At the DFT-r2SCAN level, the (10-11) surface of Ta2Co9Si (P-3m1) shows a surface energy of 2.50 J m-2.
At the r2SCAN linear response level, alpha-NiS (P63/mmc) shows a magnon bandwidth from linear-response theory of 330 meV, a θ_CW (linear response) of -508 K, a magnon velocity from linear response of 109.3 km/s and a Néel temperature in the mean-field approximation (linear response) of 786 K. Measurements on NiS (P63/mmc) find a Curie-Weiss temperature of -3000 K (β, NiAs type, powder, approximate, fit 300-750 K, magnetic susceptibility).